Calculations on wurtzite CdS (P63mc) with I on 2.78% of the S sites (5.5×10²⁰ cm⁻³) (periodic array of neutral dopants, at the undoped r2SCAN+rVV10 lattice, no spin-orbit coupling) with LAK on r2SCAN geometries (remark: the same calculation in HSE06 missed its lab check) yield a Fermi energy measured from the top of the valence band of 2.895 eV, an upward shift of the absorption onset energy of 1.032 eV, an electron conductivity effective mass of 0.384 m₀ and an intraband plasma frequency of 1.41 eV.
With TASK on r2SCAN geometries, we obtain for heavily iodine-doped ZnSe (F-43m, 1.4×10²¹ dopant atoms/cm³ on 6.25% of the selenium sites) (periodically repeated neutral dopants, lattice constants fixed at the undoped r2SCAN values, no SOC) (remark: the same calculation in HSE06 missed its lab check; the sampled k-points may miss some valleys) a Fermi energy measured from the top of the valence band of 3.984 eV, an upward shift of the absorption onset energy of 1.309 eV, an electron conductivity effective mass of 0.422 m₀ and an intraband plasma frequency of 2.12 eV.
With HSE06 on r2SCAN geometries, we obtain for diamond (Fd-3m) with As on 1.56% of the C sites (2.8×10²¹ cm⁻³) (periodic array of neutral dopants, at the undoped r2SCAN lattice, no spin-orbit coupling) (remark: this method missed its lab check; the Fermi level is uncertain) a Fermi energy measured from the top of the valence band of 5.429 eV.
With TASK on r2SCAN geometries, we obtain for I-substituted SnO₂ (P42/mnm, O-site dopant fraction x = 2.08%, N_I = 1.1×10²¹ cm⁻³) (q = 0 dopants in a periodic supercell, undoped-host r2SCAN lattice parameters, site symmetry Cs, scalar-relativistic) (remark: the same calculation in HSE06 missed its lab check; another form is close in energy, and other methods may prefer it; the Fermi level is uncertain) a Fermi energy measured from the top of the valence band of 3.994 eV and an upward shift of the absorption onset energy of 1.536 eV.
Calculations on rutile GeO₂ (P42/mnm) containing 7.5×10²⁰ cm⁻³ substitutional H on O sites (1.04% site fraction) (periodically repeated neutral dopants, lattice constants fixed at the undoped r2SCAN values, no SOC) with TASK on r2SCAN geometries (remark: the same calculation in HSE06 missed its lab check; the Fermi level is uncertain) yield a Fermi energy measured from the top of the valence band of 4.085 eV and an upward shift of the absorption onset energy of 0.864 eV.